Computed values

crystal, space group, case, theory, remark, result, experiment
BaGa2(P2O7)2, P-1, -, r2SCAN meta-GGA, -, calculated band gap 5.77 eV, -
Ba3MnSn2O9, P-3m1, -, r2SCAN+U, -, "rms displacement at 298 K (Ba, c) 0.068 Å; rms displacement at 298 K (Ba, perpendicular to c) 0.068 Å; rms displacement at 298 K (Mn, c) 0.054 Å; rms displacement at 298 K (Mn, perpendicular to c) 0.053 Å; rms displacement at 298 K (Sn, c) 0.050 Å; rms displacement at 298 K (Sn, perpendicular to c) 0.050 Å", -
VBSe3, R-3, at 300 K, r2SCAN+rVV10, -, median speed (heat carriers along the best direction) 2.2 km/s; median lifetime (heat carriers along the best direction) 11 ps, -
ZnS, P3m1, -, r2SCAN meta-GGA, -, strongest Raman line 272 cm-1; strongest Raman line percent of area 20; strongest Raman line efficiency 7.8 ×10⁻⁹ per cm per sr; total Raman efficiency 39 ×10⁻⁹ per cm per sr; mean electronic permittivity 5.41, ZnS (phase not stated): electronic permittivity 5.13 (square of refractive index)
RbMnP, P4/nmm, -, r2SCAN+rVV10, without LO-TO splitting, top optical phonon 291 cm⁻¹, -
YBiTe3, R3m, at 600 K, r2SCAN+rVV10, -, cubic forces at classical thermal displacements percent of harmonic 28; four phonon percent of heat carrying phonons scattering 12; tunnelling percent of conductivity 6, -
In2WO6, P42/mnm, -, r2SCAN meta-GGA, -, highest phonon frequency 847 cm-1; mean phonon frequency 353 cm-1; Debye temperature of the mean phonon frequency 678 K; widest phonon gap 60 cm-1; zero point energy 65.7 meV/atom; isochoric specific heat at 298 K 0.338 J/(g K), -
TaN, I41md, electrons, r2SCAN with spin–orbit coupling, "The undoped crystal's own electrons and holes change the coefficient by 10 μV/K or more up to 10¹⁸ per cm³ at 600 K and up to 10¹⁹ at 900 K, and the second set's often at heavier doping and lower temperature too. Those values, of which some even have their sign reversed, hang on the gap, and on giving electrons and holes the same relaxation time. r2SCAN usually makes a gap too narrow. HSE06 gives these bands a gap of 0.75 eV", Seebeck coefficient at 600 K (doping 1e+18 per cm³) -496 μV/K; Seebeck coefficient at 600 K (doping 1e+19 per cm³) -448 μV/K; Seebeck coefficient at 600 K (doping 1e+20 per cm³) -263 μV/K; Seebeck coefficient at 600 K (doping 1e+21 per cm³) -128 μV/K, -